Calculated properties

Q: What does v2-sregTM give for Ti<sub>2</sub>RhPtCu<sub>2</sub>Al<sub>2</sub> (P-4m2)?
A: The density of states within about 0.4 eV of the Fermi level is 0.547 states/eV per atom.

Q: What does PBEsol give for the point defect Pb<sub>Al</sub> in Ta<sub>6</sub>AlGe (Pm-3) (1/4 substitution)?
A: The density of states within about 0.4 eV of the Fermi level is 1.010 states/eV per atom.

Task: estimate the r2SCAN result for the point defect Cd<sub>Ga</sub> (8-fold site) in Co<sub>5</sub>Ga<sub>3</sub> (Cmmm) (1/12 substitution).
Answer: density of states within about 0.4 eV of the Fermi level 0.566 states/eV per atom, spin polarisation near the Fermi level -31.61 %, net spin moment of the cell 24.7 μB and largest spin moment on one atom 2.187 μB

Task: estimate the r2SCAN result for Ti substituting for Zr (site 2 of 3) in Zr3Al2 (P42/mnm) (1 in 24).
Answer: density of states within about 0.4 eV of the Fermi level 0.940 states/eV per atom

Task: estimate the PBEsol result for BaAgAl<sub>2</sub> (C2/m).
Answer: density of states within about 0.4 eV of the Fermi level 0.696 states/eV per atom

Q: What does vdW-DF-cx give for Ba<sub>3</sub>FeSn<sub>2</sub>O<sub>9</sub> (P-3m1)?
A: The density of states within about 0.4 eV of the Fermi level is 0.145 states/eV per atom, the spin polarisation near the Fermi level is 32.08 % and the largest spin moment on one atom is 3.216 μB.

Q: What does HSE06 give for the point defect Ca<sub>La</sub> in La<sub>2</sub>CuAl<sub>6</sub>Si<sub>4</sub> (R-3m) (1/8 substitution)?
A: The density of states within about 0.4 eV of the Fermi level is 0.220 states/eV per atom.

Task: estimate the SOGGA result for ruthenia (P4<sub>2</sub>/mnm).
Answer: density of states within about 0.4 eV of the Fermi level 0.677 states/eV per atom